First-principles data

Within transition-state theory on rev-vdW-DF2//r2SCAN+rVV10, the reaction [C5HF6O2]* + Mo(CO)6 → [C5HF6O2]Mo(CO)5* + CO at a full inhibitor layer of hexafluoroacetylacetone (enol) (bound by Hhfac + NH2* → C5HO2F6* + NH3; 1.7 per nm²), less one molecule per cell, on amorphous Si3N4 with 4.3 NH2 and 4.3 NH per nm² (1.16 nm² cell, gas at 10 Pa) (remark: not checked against measurements; its edge-sharing tetrahedra may be unusually reactive; one patch of a glass that a learned potential made; the slab has a lower form; with estimated vibrations) is found to have a log10 of the net rate per site in s⁻¹, ignoring competing reactions (150 °C) of -11.7, a log10 of the net rate per site in s⁻¹, ignoring competing reactions (250 °C) of -9.4 and a log10 of the net rate per site in s⁻¹, ignoring competing reactions (350 °C) of -7.8.
The reaction [C5H7N2]* + Ru(tmm)(CO)3 → [C5H7N2]Ru(tmm)(CO)2* + CO (Ru(tmm)(CO)3 = tricarbonyl(trimethylenemethane)ruthenium) at a full inhibitor layer of 1,3-dimethylimidazol-2-ylidene (bound by IMe → C5H7N2* + ½ H2; 3.8 per nm²), less one molecule per cell, on clean Ru(0001) (1.57 nm² periodic slab, gas held at 10 Pa) was studied in transition-state theory on optB88-vdW//r2SCAN+rVV10 (remark: not checked against measurements; from a constrained structure, not a true saddle; the product can fall back, so it assumes a further step that takes 1 s; the top may be a constrained point on the way into the layer; with estimated vibrations), where its log10 of the net rate per site in s⁻¹, ignoring competing reactions (150 °C) equals -16.0, its log10 of the net rate per site in s⁻¹, ignoring competing reactions (250 °C) equals -13.1 and its log10 of the net rate per site in s⁻¹, ignoring competing reactions (350 °C) equals -11.0.
Within transition-state theory on rev-vdW-DF2//r2SCAN+rVV10, the reaction Mo(CO)6 → Mo(CO)5* + CO on amorphous SiO2 with 4.1 OH per nm² (1.45 nm² cell, gas at 10 Pa) (remark: this method missed its lab check on sticking probabilities; one patch of a glass that a learned potential made; the slab has a lower form) is found to have a log10 of the net rate per site in s⁻¹, ignoring competing reactions (150 °C) of -7.4, a log10 of the net rate per site in s⁻¹, ignoring competing reactions (250 °C) of -6.1, a log10 of the net rate per site in s⁻¹, ignoring competing reactions (350 °C) of -5.2 and a log10 of the net rate per site in s⁻¹, ignoring competing reactions (450 °C) of -4.5.
Within transition-state theory on rev-vdW-DF2//r2SCAN+rVV10, the reaction Mo(CO)6 → Mo(CO)5* + CO* at a full inhibitor layer of trimethylamine (bound by NMe3 → C3H8N* + ½ H2; 3.4 per nm²), less one molecule per cell, on bare W(110) (1.48 nm² cell, gas at 10 Pa) (remark: not checked against measurements; an upper limit; the inhibitors move aside, over an unknown barrier; with estimated vibrations) is found to have a log10 of the net rate per site in s⁻¹, ignoring competing reactions (150 °C) of 4.2, a log10 of the net rate per site in s⁻¹, ignoring competing reactions (250 °C) of 4.2 and a log10 of the net rate per site in s⁻¹, ignoring competing reactions (350 °C) of 4.1.